Calculated properties

We ran rSCAN on BaCdCu2P2 (space group P-3m1) and found that its mean density of states in a window of roughly ±0.2 eV centred on EF is 0.118 states/eV per atom.
When Fe3In2Si4 (space group No. 63) is calculated with DFT-PBEsol, the E_form is -0.22 eV/atom.
We ran DFT-PBEsol on In7P2As4Sb (space group No. 160) (under 2 GPa pressure) and found that its mean atomic volume is 27.4 Å^3/atom.
We ran PET-OMAD-S (machine-learned potential) on Mg4Au3Pb (space group No. 166) and found that its mean atomic volume is 19.0 Å^3/atom.
We ran M11 on Ba2HfSTe2Se (space group No. 71) (+1.6% isotropic strain within the (010) plane) and found that its computed Eg is 5.44 eV.
When La4PSbAs2 (space group No. 65) (-0.75% isotropic strain within the (001) plane) is calculated with DFT (r2SCAN), the mean density of states in a window of roughly ±0.2 eV centred on EF is 0.056 states/eV per atom, the elastic strain energy is 1.473 meV atom⁻¹ and the average in-plane normal stress (+ tensile, − compressive) is -1.001 GPa.
We ran DFT (LDA) on Y3FeGa5 (space group No. 189) and found that its net magnetization is 0.00 μB/atom.
We ran r²SCAN+SOC on Ir2Ga5 (space group No. 15) ([010] axis strained uniaxially by -2%) and found that its mean density of states in a window of roughly ±0.4 eV centred on EF is 0.173 states/eV per atom.